DFT results

[r2SCAN] c-BN, interstitial Fe (Fe_i), in the q = +2 charge state (remark: rough, as a distortion around the defect is nearly unstable): Fe–B stretching force constant for the nearest B atom = 17.4 eV/Å², bond-stretching force constant between iron and each of its 2nd to 4th closest boron atoms = 16.0 eV/Å², Fe–N bond-stretching force constant (3 nearest N neighbours) = 17.7 eV/Å², Fe–N stretching force constant for the 4th to 6th nearest N atoms = 15.2 eV/Å²